DFT results

Task: estimate the GGA-PBEsol result for SrSnWO6 (space group P312).
Answer: lowest Γ-point phonon frequency excluding acoustic modes (imaginary reported as negative) 71.99 cm^-1, mean electronic dielectric constant ε_∞ 4.226, direction-averaged n(0) 2.056 and Δn (n_e − n_o) -0.341

Task: estimate the r2SCAN+D3(BJ) result for 2H-chromium disulfide (applied [11-20]–[0001] shear of +3.6%).
Answer: lowest Γ-point phonon frequency excluding acoustic modes (imaginary reported as negative) 21.70 cm^-1

Q: What does r²SCAN give for B2PAs (space group P-4m2) (+1.5% biaxial strain in (100), no Poisson relaxation)?
A: The lowest Γ-point phonon frequency excluding acoustic modes (imaginary reported as negative) is 259.9 cm^-1.

Q: What does PET-MAD-S 1.6 (machine-learned potential) give for AuAg3TeSe (space group R3)?
A: The lowest Γ-point phonon frequency excluding acoustic modes (imaginary reported as negative) is 43.30 cm^-1.

Task: estimate the PET-OMat-S+D3(BJ) (machine-learned potential) result for BaNa4As2 (space group R-3m).
Answer: lowest Γ-point phonon frequency excluding acoustic modes (imaginary reported as negative) 66.33 cm^-1

Q: What does SevenNet-l3i5+D3(BJ) (machine-learned potential) give for BiRhI6 (space group C2) (-2.25% uniaxial strain along [100], other dimensions held)?
A: The lowest Γ-point phonon frequency excluding acoustic modes (imaginary reported as negative) is 30.27 cm^-1.

Q: What does r²SCAN give for VLiBeO4 (space group I-4)?
A: The lowest Γ-point phonon frequency excluding acoustic modes (imaginary reported as negative) is 227.9 cm^-1, the mean electronic dielectric constant ε_∞ is 3.352, the direction-averaged n(0) is 1.831 and the Δn (n_e − n_o) is -0.013.

Q: What does GGA-PBEsol give for NbPd2 (space group Immm) (-1% biaxial strain in the (100) plane)?
A: The lowest Γ-point phonon frequency excluding acoustic modes (imaginary reported as negative) is 141.2 cm^-1.

Task: estimate the r2SCAN+D3(BJ) result for PCl3 (phosphorus trichloride) (space group P63) (at 1 GPa).
Answer: lowest Γ-point phonon frequency excluding acoustic modes (imaginary reported as negative) 59.65 cm^-1

Q: What does HSE12s give for cubic perovskite MoBaO3 (+1% strain applied along the [001] axis)?
A: The lowest Γ-point phonon frequency excluding acoustic modes (imaginary reported as negative) is 148.4 cm^-1.

Q: What does GGA-PBEsol give for Ti3Au (space group P4/mmm) (on the lattice of Ti3Cu)?
A: The lowest Γ-point phonon frequency excluding acoustic modes (imaginary reported as negative) is 117.8 cm^-1.

Q: What does GGA-PBEsol give for HgTa8 (space group I4/mmm)?
A: The lowest Γ-point phonon frequency excluding acoustic modes (imaginary reported as negative) is 74.62 cm^-1.

Task: estimate the BEEF-vdW result for PtMoNbTi (space group F-43m).
Answer: lowest Γ-point phonon frequency excluding acoustic modes (imaginary reported as negative) 142.6 cm^-1

Task: estimate the GGA-PBEsol result for LaLuV2O8 (space group I-4m2) (+0.5% biaxial strain in the (001) plane).
Answer: lowest Γ-point phonon frequency excluding acoustic modes (imaginary reported as negative) 81.68 cm^-1, mean electronic dielectric constant ε_∞ 4.360, direction-averaged n(0) 2.088 and Δn (n_e − n_o) 0.213

Task: estimate the HSE12s result for In2AlNSb2 (space group P3m1).
Answer: lowest Γ-point phonon frequency excluding acoustic modes (imaginary reported as negative) 32.28 cm^-1

Task: estimate the r²SCAN result for GaAl2P3 (space group P3m1) (at 1.5 GPa).
Answer: lowest Γ-point phonon frequency excluding acoustic modes (imaginary reported as negative) 86.15 cm^-1, average κ_L at 300 K 55.95 W m-1 K-1, phonon thermal conductivity perpendicular to the c-axis at 300 K 63.81 W m-1 K-1, lattice contribution to the c-axis thermal conductivity at 300 K 40.24 W m-1 K-1 and direction-averaged lattice contribution to the thermal conductivity at 300 K with every element isotopically pure 57.37 W m-1 K-1

Q: What does HSE give for CrNi4 (space group I4/m)?
A: The lowest Γ-point phonon frequency excluding acoustic modes (imaginary reported as negative) is 185.5 cm^-1.

Task: estimate the GGA-PBEsol result for In3AlTe4 (space group Pm-3m).
Answer: lowest Γ-point phonon frequency excluding acoustic modes (imaginary reported as negative) 34.27 cm^-1

Task: estimate the GGA-PBEsol result for ZrAgRb2OF5 (space group I4mm) (at the lattice parameters of Rb2NaZrOF5).
Answer: lowest Γ-point phonon frequency excluding acoustic modes (imaginary reported as negative) -94.32 cm^-1, mean electronic dielectric constant ε_∞ 2.786, direction-averaged n(0) 1.669 and Δn (n_e − n_o) 0.096

Q: What does LDA give for Pb2CdSSe2 (space group Imm2)?
A: The lowest Γ-point phonon frequency excluding acoustic modes (imaginary reported as negative) is 17.93 cm^-1.

Task: estimate the rigid-ion Morse (force field) result for ZnSiO3 (zinc metasilicate) (space group Pm-3m).
Answer: lowest Γ-point phonon frequency excluding acoustic modes (imaginary reported as negative) -129.8 cm^-1

Task: estimate the r²SCAN result for Hg3Cd2BeTe6 (space group P3m1).
Answer: lowest Γ-point phonon frequency excluding acoustic modes (imaginary reported as negative) 15.51 cm^-1, average κ_L at 300 K 0.748 W m-1 K-1 and direction-averaged lattice contribution to the thermal conductivity at 300 K with every element isotopically pure 0.751 W m-1 K-1

Q: What does PET-OMAD-S (machine-learned potential) give for InBiSb2Se6 (space group Imm2)?
A: The lowest Γ-point phonon frequency excluding acoustic modes (imaginary reported as negative) is -32.19 cm^-1.

Q: What does r²SCAN give for ZnHg2Cd2Se5 (space group Cm) (+1.5% isotropic strain within the (001) plane)?
A: The lowest Γ-point phonon frequency excluding acoustic modes (imaginary reported as negative) is 22.08 cm^-1.